Calculated properties

At the r2SCAN on HSE06 geometries level, a C–O defect pair (Cᵢ–Oᵢ) in 4H-SiC (space group P6₃mc) (4H polytype, charge +1, spin 1/2, about Cs symmetry, nucleus: C with 1 O at 1.46 Å, 1 C at 1.48 Å and 2 Si at 1.86 Å, 1.48 Å from the atom with the most spin) (remark: in a test radical the isotropic part was over 25% off the all-electron value) shows a ¹³C Fermi contact term a of -18.3 MHz and a ¹³C anisotropic hyperfine parameter b (A∥ = a + 2b) of 3.91 MHz.
According to PBEsol on HSE06 geometries, N on C's site next to interstitial H in C (space group Fd-3m) (charge +1, spin 1/2, about C3v symmetry, nucleus: C with 4 C at 1.52 to 1.55 Å, 2.27 Å from the atom with the most spin, mean of 3 alike) has a ¹³C Fermi contact term a of 22.2 MHz, a ¹³C anisotropic hyperfine parameter b (A∥ = a + 2b) of 4.65 MHz and a site spin magnetisation (Voronoi-cell integration) of 0.036 electrons.